Task: estimate the PBEsol result for Li4ClF3 (Pm-3m) (remark: doubtful: the cell and its end members may not have kept one structure).
Answer: energy of mixing from LiF and LiCl in the Fm-3m structure 158.8 meV/atom